Calculated properties

crystal  symmetry  functional  electrons per atom (filled shells, Nb 4d)  band centre from the Fermi level (filled shells, Nb 4d) [eV]  electrons per atom (filled shells, Co 3d)  band centre from the Fermi level (filled shells, Co 3d) [eV]  electrons per atom (filled shells, Al 3p)  band centre from the Fermi level (filled shells, Al 3p) [eV]
NbCoAl5  P4/mmm  DFT-r2SCAN  4.7  -2.87  8.2  -2.19  2.1  -4.18